DFT (r2SCAN) run on orthorhombic Zr3SiO(132) surface (space group #63) finished: work function = 3.46 eV
r2SCAN+rVV10 run on TmNiSn (space group Pnma), (210) surface, no spin finished: work function = 3.82 eV
DFT (PBEsol) run on ScZr5N4 (space group C2/m), (100) surface finished: work function = 3.31 eV
r2SCAN+rVV10 run on TiTe5 (space group Cmcm), (010) surface finished: work function = 4.52 eV
r2SCAN+rVV10 run on orthorhombic TaNiSi(001) surface (space group #62), no spin finished: work function = 4.69 eV
r2SCAN+rVV10 run on monoclinic Sc3AsTe(100) surface (space group #11) finished: work function = 2.79 eV
vdW-DF3-opt2 run on orthorhombic hafnium pentatelluride (HfTe5) (space group #63), (010) face finished: work function = 4.73 eV
DFT (r2SCAN) run on Li2AgSn2 (space group I41/amd), (101) surface finished: work function = 4.38 eV